crystal  theory  remark  activation energy Ea (reference: reactants adsorbed separately) [eV]
the reaction CHCHCHCH(CH)O* + O* → CHCHCHCH(C)O* + OH* on Mo(111)  RPBE//rev-vdW-DF2  -  0.83
the reaction Rh(CH2CHCHCH2)(Cp)* + O* → Rh(Cp)* + CH2CHCHCH2O* on Rh(111)  optB88-vdW//rev-vdW-DF2  the same calculation in rev-vdW-DF2 missed its lab check; DFT didn't follow the whole path  2.19
the reaction ScI3* + AlH2* → AlH2I* + ScI2* on Al/Sc-terminated Al3Sc(111)  optB88-vdW//rev-vdW-DF2  the same calculation in rev-vdW-DF2 missed its lab check  1.34
the reaction TiBr4* + AlCl2* → AlBrCl2* + TiBr3* on Al-terminated γ-TiAl(110)  optB88-vdW//rev-vdW-DF2  the same calculation in rev-vdW-DF2 missed its lab check  0.35
AlH(CH3)2Cl* + NiCl* → Al(CH3)2Cl* + NiHCl* step on the (110) surface of NiAl with mixed Al/Ni termination  rev-vdW-DF2  this method missed its lab check; only an estimate, as no saddle converged  0.07
reaction RuCp2* + O* → Ru(cyclo[CCHCHCHCH])(Cp)* + OH* on Ru(10-15)  optB88-vdW//rev-vdW-DF2  the same calculation in rev-vdW-DF2 missed its lab check; a lower minimum lies just before the saddle  1.20
Ir(CH2CHCH2)2* + H* → Ir(CH2CHCH2)* + CH3CHCH2* on Ir(111)  rev-vdW-DF2  this method missed its lab check; the barrier may be far too high, as the path may not begin at the reactant's lowest pose  1.20
the reaction TaCl5* + AlI2* → TaCl4* + AlClI2* on Al-terminated Al3Ta(110)  RPBE//rev-vdW-DF2  -  0.29